| crystal | space group | system | method | remark | result |
|---|---|---|---|---|---|
| Al8Fe4La | I4/mmm | under biaxial strain of -2.25% in the (001) plane, other dimensions fixed | r2SCAN+rVV10 | - | N(E) within ~0.4 eV of E_F 0.499 states/eV per atom; spin polarization near E_F -41.84 %; maximum atom-resolved spin moment 1.911 Bohr magnetons |
| Bi2Ca4O | I4/mmm | strained +2.4% in shear between [001] and [100] | HSE06 hybrid DFT | - | mean nearest-neighbour (NN) spacing 2.718 Å; d_min(Bi–first shell) 3.249 Å; maximum distance from Bi to its first-shell neighbors 3.381 Å |
| WSr3Se6 | C2/m | - | r2SCAN meta-GGA | - | calculated minimum direct band gap 0.270 eV |
| CaIrNi | Imma | - | BLYP | - | atomic volume 17.5 Å^3/atom |
| RhNiAgCl6 | P-31m | - | rev-vdW-DF2 | - | ΔH_f -0.69 eV per atom |
| PbRbGeO3F | P-6m2 | - | DFT (PBEsol) | - | directional harmonic mean hole mass ⟨1/m_h*⟩⁻¹ 0.728 mₑ |
| Al2Ni | Fm-3m | - | DFT (PBEsol) | - | N(E) within ~0.2 eV of E_F 0.432 states/eV per atom; average Fermi velocity 8.930 10⁵ m/s; VRH shear modulus G 55.09 GPa; Young's modulus (Voigt–Reuss–Hill average) 143.5 GPa; second-order elastic constant C11 197.8 GPa; second-order elastic constant C12 82.35 GPa |
| CuCo3Al2 | P4/mmm | - | r2SCAN meta-GGA | doubtful: it relaxed to a cell whose proportions differ from the given one's by over 8% | K_0 162 GPa |
| WSnS4 | R3m | - | mTASK | - | m_e* 0.39 mₑ |
| Fe2MnScC | P4/mmm | - | DFT (PBEsol) | - | c-axis lattice parameter 3.819 Å; ρ 6.643 g/cm^3; mean nearest-neighbour (NN) spacing 2.069 Å |
| SnSi2O6 | C222 | under 5 GPa pressure | r2SCAN0 | - | calculated minimum direct band gap 6.405 eV |
| GaNiMo6 | Pm-3 | - | r2SCAN meta-GGA | - | lattice parameter along the a axis 4.907 Å; ρ 9.893 g/cm^3; mean nearest-neighbour (NN) spacing 2.526 Å |
| Fe2CoAlC | P4/mmm | at 1.5 GPa | DFT-LDA | doubtful | atomic volume 9.7 Å^3/atom |
| Sc2In3Ga2N7 | I4mm | at 6 GPa | PET-OMat-S (machine-learned potential) | - | atomic volume 11.4 Å^3/atom |
| Al2MnFe | P4/mmm | - | DFT (PBEsol) | - | second-order elastic constant C12 99.37 GPa; second-order elastic constant C13 130.0 GPa; second-order elastic constant C33 230.5 GPa; second-order elastic constant C44 142.1 GPa; maximum atom-resolved spin moment 2.205 Bohr magnetons; Poisson's ratio from the Hill-averaged bulk and shear moduli 0.241 |
| Cu2GaAlSe4 | Aem2 | - | PBEsol+D3(BJ) | doubtful: it includes the strain energy of another functional's geometry | ΔE vs. I-42m order 26.20 meV atom⁻¹ |
| HgLi2GeS2Se2 | Fmm2 | +1% isotropic strain within the (001) plane | DFT (PBEsol) | doubtful | directional harmonic mean hole mass ⟨1/m_h*⟩⁻¹ 0.483 mₑ |
| HgGaBr4 | P-1 | - | r2SCAN+D3(BJ) | - | m_e* 1.25 mₑ |
| BaSrMg2Si2 | P4mm | -3.6% uniaxial strain along [100], other dimensions held | r2SCAN meta-GGA | - | N(E) within ~0.2 eV of E_F 0.069 states/eV per atom; energy difference ΔE with respect to the unstrained lattice 10.76 meV atom⁻¹; uniaxial stress (tension positive) -3.582 GPa |
| Ta2Ni3PdAu2 | C222 | - | r2SCAN+rVV10 | - | N(E) within ~0.4 eV of E_F 0.710 states/eV per atom |
| Al2AgNi6 | Fmmm | - | PET-OMat-S (machine-learned potential) | - | atomic volume 12.0 Å^3/atom |
| SnCoTi | P-62m | in the unit cell of ZrCoSn | DFT (PBEsol) | - | calculated band-gap energy 0.00 eV |
| Mn2CoIn | F-43m | - | DFT (PBEsol) | doubtful | N(E) within ~0.2 eV of E_F 0.553 states/eV per atom; average Fermi velocity 1.745 10⁵ m/s; spin polarization near E_F 18.50 %; maximum atom-resolved spin moment 3.081 Bohr magnetons |
| YInK2I6 | R3 | - | DFT (PBEsol) | - | ΔH_f -1.40 eV per atom |